* Al2SbP [P-4m2], window: 150 450: HSE HSE06 frequency of the most intense Raman mode in the 150–450 cm⁻¹ range 375 cm^-1, dS/dΩ of the strongest Raman line within 150–450 cm⁻¹ (HSE06) 1545.7 10⁻⁹ per cm and steradian, HSE06 differential Raman cross section per unit volume summed over all non-LO lines between 150 and 450 cm⁻¹ 2317.4 10⁻⁹ per cm and steradian, area of the most intense Raman band in the 150–450 cm⁻¹ range as a percentage of the full-spectrum area (HSE06) 66 %, highest Γ-point phonon frequency without LO–TO splitting (HSE06) 389 cm^-1
* CdCu$_2$SiSe$_4$ [I-42m]: HSE (remark: with a line 77% as strong at 190 cm⁻¹) HSE06 frequency of the most intense Raman mode in the 150–450 cm⁻¹ range 219 cm^-1
* GaBe$_2$CuS$_4$ [I-4], window: 150 450: HSE HSE06 frequency of the most intense Raman mode in the 150–450 cm⁻¹ range 362 cm^-1, dS/dΩ of the strongest Raman line within 150–450 cm⁻¹ (HSE06) 341.3 10⁻⁹ per cm and steradian, HSE06 differential Raman cross section per unit volume summed over all non-LO lines between 150 and 450 cm⁻¹ 984.4 10⁻⁹ per cm and steradian, area of the most intense Raman band in the 150–450 cm⁻¹ range as a percentage of the full-spectrum area (HSE06) 33 %, highest Γ-point phonon frequency without LO–TO splitting (HSE06) 568 cm^-1
* Tl$_4$SiS$_4$ [P2$_1$/c], window: 150 450: HSE HSE06 frequency of the most intense Raman mode in the 150–450 cm⁻¹ range 173 cm^-1, dS/dΩ of the strongest Raman line within 150–450 cm⁻¹ (HSE06) 549.8 10⁻⁹ per cm and steradian, HSE06 differential Raman cross section per unit volume summed over all non-LO lines between 150 and 450 cm⁻¹ 1420.8 10⁻⁹ per cm and steradian, area of the most intense Raman band in the 150–450 cm⁻¹ range as a percentage of the full-spectrum area (HSE06) 12 %, highest Γ-point phonon frequency without LO–TO splitting (HSE06) 521 cm^-1
* ordered LiGa$_{0.5}$Al$_{0.5}$Te$_2$ [I-4], window: 150 450: HSE (remark: with a line 94% as strong at 196 cm⁻¹) HSE06 frequency of the most intense Raman mode in the 150–450 cm⁻¹ range 303 cm^-1
* Ga3AlN4 [Pm]: HSE (remark: with a line 93% as strong at 415 cm⁻¹) HSE06 frequency of the most intense Raman mode in the 150–450 cm⁻¹ range 160 cm^-1
* ZnCu$_2$SiTe$_3$S [P1], window: 150 450: HSE HSE06 frequency of the most intense Raman mode in the 150–450 cm⁻¹ range 221 cm^-1, dS/dΩ of the strongest Raman line within 150–450 cm⁻¹ (HSE06) 3349.1 10⁻⁹ per cm and steradian, HSE06 differential Raman cross section per unit volume summed over all non-LO lines between 150 and 450 cm⁻¹ 6817.7 10⁻⁹ per cm and steradian, area of the most intense Raman band in the 150–450 cm⁻¹ range as a percentage of the full-spectrum area (HSE06) 36 %, highest Γ-point phonon frequency without LO–TO splitting (HSE06) 441 cm^-1